Calculated properties

As2SO6(001) [P2_12_12] deposited on MnF2(101) [P4_2/mnm] by r2SCAN+rVV10 with HSE06 band edges → valence band offset ΔE_v (positive if lower in MnF2) -1.34 eV, conduction band offset ΔE_c (positive if lower in MnF2) -0.438 eV
NiSi2(111)/monolayer WS2 contact by r2SCAN+rVV10 with HSE06 band edges (remark: this method failed a lab check: a barrier's change between two contacts, against spectra) → barrier height Φ_Bn 0.773 eV, barrier height Φ_Bp 1.29 eV
P-6m2 MoP(0001) on R-3c LaAlO3(10-11), fit 4 by r2SCAN+rVV10 with HSE06 band edges (remark: this method failed a lab check: a barrier's change between two metals on one substrate) → barrier height Φ_Bn 1.38 eV, barrier height Φ_Bp 3.86 eV
Ge0.21875Si0.78125–Sn0.09375Si0.90625 heterointerface, (001) orientation, at the in-plane lattice constant of Si by HSE06 + spin-orbit coupling → conduction band offset ΔE_c (positive if lower in Ge0.21875Si0.78125) -0.0953 eV, valence band offset ΔE_v (positive if lower in Sn0.09375Si0.90625) -0.168 eV, computed band gap E_g of Ge0.21875Si0.78125 0.956 eV, computed band gap E_g of Sn0.09375Si0.90625 0.693 eV
PdW/a-ZrO2 stack by r2SCAN with HSE06 band edges (remark: a learned potential made the glass; doubtful) → barrier height Φ_Bp 3.65 eV
WSe2(0001) [P6_3/mmc] with a Zr2N2S(0001) [P6_3/mmc] overlayer by r2SCAN+rVV10 → work of separation per unit area 0.371 J/m2, closest atomic contact across the interface 3.18 Å, interface dipole potential 0.0915 eV
Ba2SnO4(001) [I4/mmm] with a CdSnAs2(100) [I-42d] overlayer by r2SCAN+rVV10 → work of separation per unit area 0.216 J/m2, closest atomic contact across the interface 1.90 Å, interface dipole potential 3.18 eV
Ca4Bi2O(001) [I4/mmm] with a Re(0001) [P6_3/mmc] overlayer by r2SCAN+rVV10 → closest atomic contact across the interface 2.93 Å, interface dipole potential 2.13 eV
GeTe(100) [Fm-3m] with a Ti3InN(100) [Pm-3m] overlayer by r2SCAN+rVV10 → closest atomic contact across the interface 2.49 Å, interface dipole potential -0.750 eV
Ca3V2O8(201) [C2/m] with a CuInS2(103) [I-42d] overlayer by r2SCAN+rVV10 → work of separation per unit area 1.11 J/m2, closest atomic contact across the interface 2.17 Å, interface dipole potential 1.30 eV
Pnma Sr2Si(100) on Pnma YCrO3(110) by r2SCAN+rVV10 → work of separation per unit area 2.10 J/m2, closest atomic contact across the interface 2.29 Å, interface dipole potential -0.745 eV
RbDyS2(0001) [R-3m] with a Ge2Sb2Te5(0001) [P-3m1] overlayer by r2SCAN+rVV10 → work of separation per unit area 0.267 J/m2, closest atomic contact across the interface 3.83 Å, interface dipole potential 2.32 eV